Computed values

Compound; Symmetry; System; Functional; Formation energy [eV/atom]
Zr14Al28C35N; R3, #146; spin polarization neglected; DFT-r2SCAN; -0.5
NbNi4; I4/m, #87; -; DFT-r2SCAN; -0.2
In2SnS; I-42d, #122; -; r2SCAN+rVV10; -0.3
Bi3V16O32; P1, #1; -; r2SCAN+U; -2.3
Ba3Sr4O7; Immm, #71; -; r2SCAN+rVV10; -2.9
La2MgRhO6; P21/c; -; DFT-r2SCAN; -2.8
LiMg3Ga8; P3m1, #156; -; DFT-r2SCAN; -0.1
CaGeSe2; P4/mmm, #123; -; r2SCAN+rVV10; -1.2
MgTiRh; P4/nmm, #129; -; DFT-r2SCAN; -0.6
Au2SnO3; P2_12_12_1, #19; -; DFT-r2SCAN; -0.6
KGe3AsP2; Pnma, #62; -; r2SCAN+rVV10; -0.2
Ca5V3O13; P6_3/m, #176; -; DFT-r2SCAN; -3.0